| Formula | Symmetry | Method | Remark | Result |
|---|---|---|---|---|
| wurtz-stannite AgCd2GaS4 | - | r2SCAN | - | longest S bond length in the first coordination shell 2.577 Å |
| ordered Zr0.8Ti0.2N | C2/m | r2SCAN | - | enthalpy of formation -1.57 eV per atom |
| Sc2SiSe | R-3m | r2SCAN | - | D(E) averaged from about 0.2 eV below to about 0.2 eV above EF 0.182 states/eV per atom; average Fermi velocity 5.529 10⁵ m/s |
| ordered GaSe0.5S0.5 | P-6m2 | PBE0@PBE | - | computed band-gap energy 2.72 eV |
| Mo5Ni | C2/m | HSE06 | - | D(E) averaged from about 0.2 eV below to about 0.2 eV above EF 0.560 states/eV per atom |
| YLuN2 | P-3m1 | HSE06 | doubtful | k at 589 nm 1.010 |
| HgMnSSe | Cm | N12 | - | magnetization M 1.25 μB per atom |
| HfTi2SiO8 | Pmmn | PBEsol | - | photon energy at which the absorption coefficient reaches 10 μm⁻¹ 2.830 eV; R(589 nm) 21.13 %; n(589 nm) 2.702; k at 589 nm 0.005; n(193 nm) 2.242; k at 193 nm 1.212 |